Computed values

formula & space group & functional & reflectance at 450 nm [%] & reflectance at 550 nm [%] & reflectance at 633 nm [%] & reflectance at 650 nm [%] \\
\hline
tetragonal Zr4FeRh & #97 & r2SCAN & 53 & 58 & 61 & 62 \\